First-principles data

r²SCAN+rVV10 run on Ag3F8Nb [C222, orthorhombic] finished: E_form = -2.16 eV/atom
DFT-r2SCAN run on chalcopyrite P2SnZn finished: Bader partial charge averaged over Zn sites = 0.67 e, Bader partial charge averaged over Sn sites = 1.04 e, Bader partial charge averaged over P sites = -0.85 e
r²SCAN+rVV10 run on P2S7 [P21/c, monoclinic] finished: energy spacing of the two uppermost valence bands = 0.00 eV
DFT-r2SCAN run on AgLa2P3Pt4 [P-4m2, tetragonal] finished: resistivity–mean free path product along the worst axis = 33.1 ×10⁻¹⁶ Ω m²
DFT-HSE06 run on C12H9NO4S2 [P-1] finished: computed energy band gap = 4.56 eV
DFT-r2SCAN run on CaGaPd [Pnma, orthorhombic] finished: R at λ = 450 nm = 51 %, R at λ = 550 nm = 57 %, R at λ = 633 nm = 65 %, R at λ = 650 nm = 66 %
DFT-r2SCAN run on Mg4Rh3Zn [I4/mmm, tetragonal] finished: resistivity–mean free path product along the worst axis = 17.1 ×10⁻¹⁶ Ω m²
r²SCAN+rVV10 run on Rb2GeTeSeS [C2/m] finished: computed lowest direct bandgap including spin-orbit interaction = 1.76 eV